Computed values

compound  symmetry  case  functional  remark  result
ordered MgSe0.8Te0.2  I4/m  -  TASK  -  hole mass (harmonic mean over directions) 0.470 m_e
Ti2Ag5 intermetallic  I4/mmm  -  r²SCAN  -  lattice constant a 2.899 Å; lattice constant c 28.67 Å; density 8.755 g/cm³; mean distance to the nearest neighbour 2.867 Å; shortest distance from Ag to its first shell of neighbours 2.899 Å; longest distance from Ag to its first shell of neighbours 2.931 Å
Ta5VCr2  I4/mmm  -  HSEsol  -  density of states within about 0.2 eV of the Fermi level 0.880 states/eV per atom
Hf4GaGeSi2  P-6m2  -  PET-MAD-S 1.6 (machine-learned potential)  -  bulk modulus 107 GPa
potassium bicarbonate (KHCO3)  P-1  -  HSEsol  -  calculated smallest direct gap 7.174 eV
platinum palladium silicide (PtPdSi)  Amm2  under uniaxial strain of -1.5% in the [100] direction  GGA-PBEsol  -  volume 14.1 Å³/atom
Mn2Co3In intermetallic  P-3m1  -  PBEsol+DMFT  -  largest lasting moment of a d shell in the paramagnet 3.419 μB; largest instantaneous moment of a d shell 3.598 μB
anatase-type zirconia  -  -  r²SCAN  doubtful: it includes the strain energy of another functional's geometry  energy relative to the Pca21 structure 27.45 meV/atom
ErZrCo2 intermetallic  P4/mmm  -  PBEsol+DMFT  -  largest lasting moment of a d shell in the paramagnet 0.386 μB; largest instantaneous moment of a d shell 1.468 μB; mass enhancement of the quasiparticles 1.659
ZnIn4P4Se  R3m  +1.6% (0001) biaxial strain  GGA-PBEsol  -  hole mass (harmonic mean over directions) 0.124 m_e; energy relative to the unstrained cell 5.142 meV/atom; mean in-plane stress, positive in tension 2.067 GPa
Ca2In intermetallic  Cmcm  -  optB88-vdW  -  calculated band gap 0.00 eV
BaRhAsO6  P-31c  -  GGA-PBEsol  -  magnetic moment 0.22 μB/atom